Task: estimate the PET-OMat-S (machine-learned potential) result for Hg2MgZn3S6 (space group Cm).
Answer: volume 22.8 Å³/atom

Q: What does r2SCAN give for Ba2PdAuP2 (space group P-6m2) (at 2 GPa)?
A: The volume is 24.4 Å³/atom.

Task: estimate the AM05 result for KRbMg2Bi2 (space group P4mm).
Answer: volume 34.6 Å³/atom

Task: estimate the HSE06 result for MgZn3Si4As8 (space group P1).
Answer: volume 22.2 Å³/atom